samarium manganese germanide SmMnGe (P4/nmm, No. 129), in the unit cell of SmMnSi by PBEsol+DMFT => largest lasting moment of a d shell in the paramagnet 2.329 μB, largest instantaneous moment of a d shell 2.873 μB
K2LiCuPbO4 (Cm) by r²SCAN => volume 14.5 Å³ per atom
sodium copper sulfide NaCu3S2 (R-3m, No. 166) by HSE (remark: doubtful: it includes the strain energy of another functional's geometry) => formation energy -0.41 eV per atom
Pb5CdSeTe5 (P3m1, No. 156), under biaxial strain of -2.4% in the (0001) plane, other dimensions fixed by HSE03 => calculated band gap 0.65 eV